Computed values

compound  system  theory  remark  result
a-InGaZnO (In:Ga:Zn = 3:2:1)  O atom (bonded to 1 In, 1 Ga and 1 Zn; 2.57 Å from the defect) at an O vacancy holding one H (charge -1; as H on metal; the missing O was bonded to 1 In and 2 Ga; nearest metals Ga at 1.8 Å, In at 2.4 Å, Ga at 2.8 Å, In at 3.4 Å and Ga at 3.5 Å)  LAK on r2SCAN geometries  such values missed their lab check; a learned potential made the glass; it may ionize in a larger cell; metals trap two of the electrons, and in HSE06 such forms are almost never as stable as charge +1  ¹⁷O quadrupole coupling C_Q (eQV_zz/h) 6.09 MHz
a-InGaZnO (In:Ga:Zn = 2:3:1)  O atom (bonded to 1 In, 1 Ga and 1 Zn; to 2 In, 1 Ga and 1 Zn without the defect; 3.24 Å from the defect) at an O vacancy holding one H (charge -1; as H on metal; the missing O was bonded to 3 In and 1 Ga; nearest metals Ga at 2.0 Å, In at 2.3 Å, In at 2.3 Å, In at 2.4 Å and Ga at 2.8 Å)  LAK on r2SCAN geometries  such values missed their lab check; a learned potential made the glass; it may ionize in a larger cell; metals trap two of the electrons, and in HSE06 such forms are almost never as stable as charge +1; includes a lasting rearrangement of the glass  ¹⁷O quadrupole coupling C_Q (eQV_zz/h) 4.74 MHz
amorphous In-Zn oxide (In:Zn = 2:1)  O atom (bonded to 3 In at 2.06 to 2.16 Å), defect-free, quenched sample 5  LAK on r2SCAN geometries  such values missed their lab check; a learned potential made the glass  ¹⁷O quadrupole coupling C_Q (eQV_zz/h) 4.93 MHz
amorphous indium-gallium oxide (2:1 In:Ga)  O atom (neighbours Ga at 1.81 Å (which has 4 O), Ga at 1.91 Å (5 O), In at 2.18 Å (7 O); 3.74 Å from the defect) at an O vacancy holding one H (charge -1; as H on metal; the missing O was bonded to 1 In and 2 Ga; nearest metals In at 1.7 Å, Ga at 1.9 Å, Ga at 2.4 Å, In at 3.2 Å and Ga at 3.4 Å)  r2SCAN meta-GGA  such values missed their lab check; a learned potential made the glass; it may ionize in a larger cell; metals trap two of the electrons, and in HSE06 such forms are almost never as stable as charge +1  ¹⁷O quadrupole coupling C_Q (eQV_zz/h) 5.33 MHz; quadrupole asymmetry parameter η 0.80
a-InGaZnO (In:Ga:Zn = 5:1:6)  O atom (bonded to 2 In and 1 Zn; to 3 In and 1 Zn without the defect; 3.26 Å from the defect) at an O vacancy holding one H (charge +1; as H on metal; the missing O was bonded to 3 In; nearest metals In at 2.1 Å, In at 2.3 Å, In at 2.5 Å, Zn at 3.4 Å and In at 3.5 Å)  HSE06 on r2SCAN geometries  such values missed their lab check; a learned potential made the glass  ¹⁷O quadrupole coupling C_Q (eQV_zz/h) 0.97 MHz
amorphous In2O3  O atom (bonded to 4 In at 2.13 to 2.21 Å), defect-free, quenched sample 7  r2SCAN with semicore states  such values missed their lab check; a learned potential made the glass  ¹⁷O quadrupole coupling C_Q (eQV_zz/h) -1.17 MHz
amorphous indium-zinc oxide (1:2 In:Zn)  O atom (bonded to 1 In and 2 Zn; 3.70 Å from the defect) at an O vacancy holding one H (charge -1; as H on metal; the missing O was bonded to 2 In and 2 Zn; nearest metals Zn at 1.9 Å, In at 1.9 Å, Zn at 2.4 Å, In at 2.6 Å and Zn at 3.0 Å)  r2SCAN meta-GGA  such values missed their lab check; a learned potential made the glass; it may ionize in a larger cell; metals trap two of the electrons, and in HSE06 such forms are almost never as stable as charge +1  ¹⁷O quadrupole coupling C_Q (eQV_zz/h) -2.36 MHz; quadrupole asymmetry parameter η 0.77
a-InGaZnO (In:Ga:Zn = 2:1:2)  O atom (bonded to 1 Ga and 3 Zn; 2.74 Å from the defect) at an O vacancy (charge 0; the missing O was bonded to 1 In, 1 Ga and 1 Zn; nearest metals Ga at 1.7 Å, Zn at 1.8 Å, Zn at 2.6 Å, In at 2.9 Å and Ga at 3.7 Å)  r2SCAN meta-GGA  such values missed their lab check; a learned potential made the glass  ¹⁷O quadrupole coupling C_Q (eQV_zz/h) -3.93 MHz; quadrupole asymmetry parameter η 0.87
amorphous indium-gallium oxide (1:1 In:Ga)  O atom (bonded to 4 In; to 5 In without the defect; 3.66 Å from the defect) at an O vacancy holding one H (charge +1; as H on metal; the missing O was bonded to 3 In and 1 Ga; nearest metals In at 2.5 Å, In at 2.5 Å, In at 2.7 Å, Ga at 2.7 Å and In at 3.0 Å)  HSE06 on r2SCAN geometries  such values missed their lab check; a learned potential made the glass; includes a lasting rearrangement of the glass  ¹⁷O quadrupole coupling C_Q (eQV_zz/h) -1.78 MHz
amorphous gallium-zinc oxide (2:1 Ga:Zn)  O atom (bonded to 3 Ga at 1.94 to 1.99 Å), sample 3, generated by quenching, no defect introduced  LAK on r2SCAN geometries  such values missed their lab check; a learned potential made the glass  ¹⁷O quadrupole coupling C_Q (eQV_zz/h) 3.26 MHz
amorphous indium-zinc oxide (5:1 In:Zn)  O atom (bonded to 2 In and 1 Zn; 3.77 Å from the defect) at interstitial H (charge +1; as a hydroxyl; nearest metals Zn at 2.3 Å, In at 2.4 Å, In at 2.4 Å, In at 2.6 Å and In at 3.7 Å)  r2SCAN meta-GGA  such values missed their lab check; a learned potential made the glass; the sign means little, as η is near 1  ¹⁷O quadrupole coupling C_Q (eQV_zz/h) -3.91 MHz; quadrupole asymmetry parameter η 0.90
amorphous gallium-zinc oxide (1:1 Ga:Zn)  O atom (bonded to 2 Ga and 1 Zn at 1.83 to 1.93 Å), sample 5, generated by quenching, no defect introduced  r2SCAN with semicore states  such values missed their lab check; a learned potential made the glass  ¹⁷O quadrupole coupling C_Q (eQV_zz/h) 5.54 MHz
amorphous In-Ga-Zn oxide (In:Ga:Zn = 4:1:1)  O atom (bonded to 3 In and 1 Ga; 3.84 Å from the defect) at interstitial H (charge -1; as a hydroxyl; nearest metals In at 2.6 Å, In at 2.7 Å, In at 2.7 Å, In at 2.7 Å and In at 2.7 Å)  HSE06 on r2SCAN geometries  such values missed their lab check; a learned potential made the glass; the structure isn't a minimum in HSE06; it may ionize in a larger cell; metals trap two of the electrons, and in HSE06 such forms are almost never as stable as charge +1  ¹⁷O quadrupole coupling C_Q (eQV_zz/h) 3.53 MHz
amorphous indium-zinc oxide (1:1 In:Zn)  O atom (bonded to 2 In and 2 Zn; 3.17 Å from the defect) at interstitial H (charge -1; as H on metal; nearest metals Zn at 1.6 Å, In at 2.0 Å, In at 2.7 Å, Zn at 2.7 Å and Zn at 2.8 Å)  LAK on r2SCAN geometries  such values missed their lab check; a learned potential made the glass; usually not the lowest form at this charge; includes a lasting rearrangement of the glass  ¹⁷O quadrupole coupling C_Q (eQV_zz/h) -2.14 MHz
amorphous indium-gallium oxide (1:2 In:Ga)  O atom (bonded to 1 In and 3 Ga; 3.43 Å from the defect) at an O vacancy (charge +2; the missing O was bonded to 1 In and 2 Ga; nearest metals Ga at 2.0 Å, Ga at 2.3 Å, In at 2.5 Å, Ga at 2.9 Å and Ga at 3.1 Å)  HSE06 on r2SCAN geometries  such values missed their lab check; a learned potential made the glass  ¹⁷O quadrupole coupling C_Q (eQV_zz/h) -2.94 MHz
amorphous gallium-zinc oxide (5:1 Ga:Zn)  O atom (bonded to 3 Ga; 3.23 Å from the defect) at interstitial H (charge +1; as a hydroxyl; nearest metals Ga at 2.4 Å, Ga at 2.4 Å, Ga at 2.4 Å, Ga at 2.5 Å and Ga at 2.9 Å)  HSE06 on r2SCAN geometries  such values missed their lab check; a learned potential made the glass  ¹⁷O quadrupole coupling C_Q (eQV_zz/h) 5.93 MHz
a-InGaZnO (In:Ga:Zn = 1:3:6)  O atom (bonded to 1 In, 1 Ga and 2 Zn; 3.90 Å from the defect) at interstitial H (charge +1; as a hydroxyl; nearest metals Zn at 2.5 Å, Zn at 2.5 Å, Zn at 2.6 Å, Ga at 3.1 Å and In at 3.6 Å)  HSE06 on r2SCAN geometries  such values missed their lab check; a learned potential made the glass; includes a lasting rearrangement of the glass  ¹⁷O quadrupole coupling C_Q (eQV_zz/h) 2.60 MHz
melt-quenched amorphous InGaZnO4 (quench rate 270 K/ps)  O atom (bonded to 1 In, 1 Ga and 1 Zn; to 2 Ga and 1 Zn without the defect; 3.00 Å from the defect) at an O vacancy with one H 2.7 Å away (charge -1; as H on metal; the missing O was bonded to 1 In, 1 Ga and 1 Zn; the metals nearest to the vacant site are In at 1.3 Å, Ga at 1.6 Å, Zn at 2.7 Å, In at 3.1 Å and Ga at 3.4 Å)  LAK on r2SCAN geometries  such values missed their lab check; a learned potential made the glass; metals trap two of the electrons, and in HSE06 such forms are almost never as stable as charge +1  ¹⁷O quadrupole coupling C_Q (eQV_zz/h) 3.54 MHz
amorphous In-Ga-Zn oxide (In:Ga:Zn = 1:4:1)  O atom (bonded to 2 In and 2 Ga at 1.89 to 2.55 Å), defect-free, quenched sample 3  LAK on r2SCAN geometries  such values missed their lab check; a learned potential made the glass  ¹⁷O quadrupole coupling C_Q (eQV_zz/h) -3.12 MHz
amorphous In-Ga-Zn oxide (In:Ga:Zn = 3:1:1)  O atom (bonded to 3 In and 1 Ga at 1.90 to 2.26 Å), defect-free, quenched sample 6  r2SCAN with semicore states  such values missed their lab check; a learned potential made the glass  ¹⁷O quadrupole coupling C_Q (eQV_zz/h) -1.53 MHz
amorphous indium-gallium oxide (3:1 In:Ga)  O atom (bonded to 2 In and 1 Ga; 3.56 Å from the defect) at interstitial H (charge -1; as H on metal; nearest metals Ga at 1.6 Å, In at 2.4 Å, In at 3.1 Å, In at 3.3 Å and Ga at 3.6 Å)  HSE06 on r2SCAN geometries  such values missed their lab check; a learned potential made the glass; usually not the lowest form at this charge; includes a lasting rearrangement of the glass  ¹⁷O quadrupole coupling C_Q (eQV_zz/h) 5.70 MHz
amorphous gallium-zinc oxide (1:2 Ga:Zn)  O atom (bonded to 3 Ga; 3.29 Å from the defect) at interstitial H (charge +1; as a hydroxyl; nearest metals Zn at 2.4 Å, Zn at 2.4 Å, Zn at 2.4 Å, Ga at 2.6 Å and Zn at 2.8 Å)  HSE06 on r2SCAN geometries  such values missed their lab check; a learned potential made the glass; includes a lasting rearrangement of the glass  ¹⁷O quadrupole coupling C_Q (eQV_zz/h) 6.30 MHz
amorphous indium-gallium oxide (1:5 In:Ga)  O atom (bonded to 1 In and 2 Ga at 1.83 to 2.09 Å), sample 6, generated by quenching, no defect introduced  LAK on r2SCAN geometries  such values missed their lab check; a learned potential made the glass  ¹⁷O quadrupole coupling C_Q (eQV_zz/h) 4.86 MHz
amorphous indium-zinc oxide (1:3 In:Zn)  O atom (bonded to 1 In and 4 Zn at 1.99 to 2.31 Å), sample 7, generated by quenching, no defect introduced  r2SCAN with semicore states  such values missed their lab check; a learned potential made the glass  ¹⁷O quadrupole coupling C_Q (eQV_zz/h) 1.97 MHz
amorphous gallium-zinc oxide (1:5 Ga:Zn)  O atom (of a hydroxyl; neighbours Ga at 1.93 Å (which has 4 O), Zn at 2.13 Å (4 O), Zn at 2.19 Å (4 O); H at 0.993 Å; 0.99 Å from the defect) at interstitial H (charge +1; as a hydroxyl; nearest metals Zn at 2.4 Å, Ga at 2.5 Å, Zn at 2.6 Å, Ga at 2.6 Å and Zn at 2.8 Å)  HSE06 on r2SCAN geometries  such values missed their lab check; a learned potential made the glass  ¹⁷O quadrupole coupling C_Q (eQV_zz/h) -4.52 MHz; quadrupole asymmetry parameter η 0.63
a-InGaZnO (In:Ga:Zn = 4:2:3)  O atom (bonded to 2 In and 1 Ga; 3.09 Å from the defect) at an O vacancy holding one H (charge -1; as H on metal; the missing O was bonded to 1 In, 1 Ga and 1 Zn; nearest metals Ga at 1.8 Å, Zn at 2.5 Å, In at 2.6 Å, Zn at 3.0 Å and In at 3.5 Å)  LAK on r2SCAN geometries  such values missed their lab check; a learned potential made the glass; it may ionize in a larger cell; metals trap two of the electrons, and in HSE06 such forms are almost never as stable as charge +1  ¹⁷O quadrupole coupling C_Q (eQV_zz/h) 4.31 MHz
a-InGaZnO (In:Ga:Zn = 5:1:3)  O atom (bonded to 2 In and 2 Zn; 3.46 Å from the defect) at an O vacancy (charge +2; the missing O was bonded to 2 In and 1 Ga; nearest metals In at 1.4 Å, In at 2.5 Å, Zn at 2.9 Å, Ga at 3.0 Å and Zn at 3.3 Å)  r2SCAN meta-GGA  such values missed their lab check; a learned potential made the glass; includes a lasting rearrangement of the glass  ¹⁷O quadrupole coupling C_Q (eQV_zz/h) -2.69 MHz; quadrupole asymmetry parameter η 0.16
a-InGaZnO (In:Ga:Zn = 1:2:1)  O atom (bonded to 1 In and 2 Ga; 3.88 Å from the defect) at an O vacancy holding two H (charge 0; as two H on metals; the missing O was bonded to 1 In, 1 Ga and 1 Zn; nearest metals Zn at 1.8 Å, Ga at 2.1 Å, In at 2.6 Å, Ga at 3.1 Å and Ga at 3.2 Å)  HSE06 on r2SCAN geometries  such values missed their lab check; a learned potential made the glass  ¹⁷O quadrupole coupling C_Q (eQV_zz/h) 5.52 MHz
a-InGaZnO (In:Ga:Zn = 2:1:3)  O atom (bonded to 1 In and 3 Zn; 3.82 Å from the defect) at interstitial H (charge +1; as a hydroxyl; nearest metals Zn at 2.2 Å, Zn at 2.4 Å, Zn at 2.4 Å, Zn at 2.5 Å and Zn at 3.2 Å)  HSE06 on r2SCAN geometries  such values missed their lab check; a learned potential made the glass; includes a lasting rearrangement of the glass  ¹⁷O quadrupole coupling C_Q (eQV_zz/h) 2.01 MHz
a-InGaZnO (In:Ga:Zn = 3:1:2)  O atom (bonded to 1 In and 2 Ga; 2.69 Å from the defect) at an O vacancy holding one H (charge -1; as H on metal; the missing O was bonded to 1 In and 2 Zn; nearest metals Zn at 1.8 Å, In at 1.9 Å, Zn at 1.9 Å, In at 3.1 Å and Ga at 3.5 Å)  r2SCAN meta-GGA  such values missed their lab check; a learned potential made the glass; it may ionize in a larger cell; metals trap two of the electrons, and in HSE06 such forms are almost never as stable as charge +1  ¹⁷O quadrupole coupling C_Q (eQV_zz/h) 4.60 MHz; quadrupole asymmetry parameter η 0.72
a-InGaZnO (In:Ga:Zn = 1:3:2)  O atom (bonded to 1 In and 2 Ga at 1.82 to 2.15 Å), sample 6, generated by quenching, no defect introduced  r2SCAN with semicore states  such values missed their lab check; a learned potential made the glass  ¹⁷O quadrupole coupling C_Q (eQV_zz/h) 4.24 MHz